When InGa2PSb2 in I-4m2 is calculated with r2SCAN+D3(BJ), the theoretical min. direct gap is 0.243 eV.
We ran vdW-DF2 on trigonal Sn3Se4Te2 in P-3m1 and found that its atomic volume is 32.2 Å^3/atom.
We ran r2SCAN+D3(BJ)-ATM on Cs2AgBiCl6 double perovskite in Fm-3m (-2.4% biaxial strain in the (001) plane, other dimensions held) and found that its lowest zone-center optical phonon frequency (negative if imaginary) is -32.20 1/cm, its average ε_∞ is 4.008, its long-wavelength index of refraction (isotropic average) is 2.002 and its signed birefringence (n_ε − n_ω) is -0.030.
When monoclinic Sr2CaCo3Si6 in C2/m is calculated with PBEsol, the θ_D from the mean sound velocity is 465.2 K.
When monoclinic AISe in C2/m is calculated with optB88-vdW, the near-Fermi-level density of states (DOS, window half-width ≈ 0.4 eV) is 0.366 states/eV per atom.
We ran r2SCAN on cubic LiBa2RuO6 in Fm-3m and found that its E_form is -2.08 eV atom⁻¹.
We ran HSE06 on rhombohedral Ni6In5Sn in R32 and found that its theoretical band gap E_g is 0.00 eV.
We ran AM05 on rhombohedral CuGaW2O6 in R3 (-0.8% biaxial strain in the (0001) plane) and found that its near-Fermi-level density of states (DOS, window half-width ≈ 0.2 eV) is 0.499 states/eV per atom.
We ran WC on KMg4SbBi2 in P4/mmm (+1.6% uniaxial strain along [001]) (remark: without LO-TO splitting) and found that its highest Γ-point phonon frequency is 261 1/cm.
We ran PET-OMat-S (machine-learned potential) on tetragonal MgYSn2 in P4/mmm (+0.75% shear strain between [001] and [110]) and found that its lowest zone-center optical phonon frequency (negative if imaginary) is 81.26 1/cm.
We ran r2SCAN on tetragonal Si3Ge2Sn in I-4m2 (-2.4% uniaxial strain along [001]) and found that its lattice parameter a is 4.047 angstrom, its unit-cell edge length c is 16.73 angstrom, its ρ is 4.220 g/cm3, its average nearest-neighbor distance is 2.429 angstrom, its distance from tin to the closest atom in its first coordination shell is 2.577 angstrom and its maximum first-shell bond length around tin is 2.577 angstrom.
When hexagonal YPt2Al in P63/mmc is calculated with HSEsol+SOC, the theoretical band gap E_g is 0.00 eV.
When tetragonal ordered GaAs0.25P0.25Sb0.5 in I-4 is calculated with LDA (remark: without LO-TO splitting), the highest Γ-point phonon frequency is 350 1/cm.
We ran WC on cubic InLaPt4 in F-43m (remark: doubtful: it includes the strain energy of another functional's geometry) and found that its E_form is -0.82 eV atom⁻¹.
We ran HSE06 on Cd2PbS2Te in I-4m2 (on the lattice of Cd2HgS2Te) and found that its theoretical min. direct gap is 1.629 eV.
When tetragonal MgCd2S2Se in I-4m2 (+1.6% biaxial strain in the (001) plane) is calculated with r2SCAN0, the theoretical min. direct gap is 3.356 eV.
When tetragonal HfAl2Mn3 in P4/mmm (+3.6% shear strain between [100] and [001]) is calculated with PBEsol+SOC, the total magnetic moment per atom is 1.21 μB/atom.
When Sr2Si2As3P in C2 is calculated with HISS, the hole conductivity effective mass (directional harmonic mean) is 0.330 m_e, the VRH shear modulus G is 22.32 GPa, the Hill-averaged Young's modulus is 58.97 GPa, the highest phonon frequency at q = 0 for the cell used in the calculation is 494.2 1/cm, the mixing energy relative to SrSiAs2 and SrSiP2 in the I-42d structure is 1.349 meV/atom and the Poisson's ratio from the Hill-averaged bulk and shear moduli is 0.321.
When monoclinic calcium zirconium hexafluoride in C2/m is calculated with PBEsol, the atomic volume is 19.3 Å^3/atom.
When Ba2ScO3F in P4/nmm (-0.8% uniaxial strain along [001]) is calculated with PET-OMat-S (machine-learned potential), the strain energy E_s is 0.286 meV/atom and the applied uniaxial stress (σ > 0 for tension) is -0.681 GPa.
We ran HSE06 on rhombohedral Nb3V3AlSn in R3 and found that its theoretical band gap E_g is 0.00 eV.
We ran HSE06 on tetragonal Ru2Al3 in I4/mmm and found that its near-Fermi-level density of states (DOS, window half-width ≈ 0.2 eV) is 0.189 states/eV per atom.
We ran PBEsol on MoNi3Zn2 in P4/mmm and found that its E_form is -0.20 eV atom⁻¹.
We ran vdW-DF2 on tetragonal MgHfBi in P4/nmm and found that its E_form is -0.16 eV atom⁻¹.